First-principles data

r2SCAN meta-GGA run on Cl interstitial at the C49-TiSi2(021)/Si(110) interface, 0.6 × 10¹⁴ atoms per square centimeter (remark: another sort of site lies lower; the contact is strongly strained; an idealized interface; this method failed its lab check) finished: ΔE_seg (bulk Si → interface) = -3.72 eV, segregation energy referenced to the C49-TiSi2 interior (negative favours the interface) = -5.92 eV